Ag2 Bi2 La1 in Cmcm, (101) face by r2SCAN+rVV10 -> surface energy γ 0.94 J/m²
C4 N4 S3 in Pbcn, (110) face by r2SCAN+rVV10 -> surface energy γ 0.14 J/m²
Cu1 P1 S1 in Pnma, (100) face by r2SCAN -> surface energy γ 0.47 J/m²
In4SeS5 in Pmmn, (100) surface by r2SCAN -> surface energy γ 0.35 J/m²
Au4 Y3 Zn2 in Amm2, (111) face by r2SCAN -> surface energy γ 1.21 J/m²
Mo2 Si3 Ti3 in Amm2, (100) face by r2SCAN -> surface energy γ 1.95 J/m²
Cr1 Cu1 Se4 Zr1 in P4_122, (001) face by r2SCAN -> surface energy γ 0.52 J/m²
omega-phase zirconium, (10-10) face by r2SCAN -> surface energy γ 2.05 J/m² [observed: Zr (α (hcp), P63/mmc): mean surface energy = 1.9 J/m²]
Ni2MnGa in I4/mmm, (112) surface by r2SCAN -> surface energy γ 1.68 J/m²
Ba1 Cd2 O3 in Pmmn, (031) face by r2SCAN+rVV10 -> surface energy γ 1.03 J/m²